- W2C (space group Pbcn, no. 60): PBE N(E) within ~0.4 eV of E_F 0.476 states/eV per atom
- In3PSb2 (space group P3m1): PBE heat of formation -0.11 eV atom⁻¹